We ran RPBE//rev-vdW-DF2 on the reaction Ir(MeCp)(cod)* + O* → Ir(cyclo[C(CH2)CHCHCHCH])(cod)* + OH* on Ir(100) (cod: 1,5-cyclooctadiene) and found that its ΔE‡ from the separately adsorbed reactants is 0.45 eV.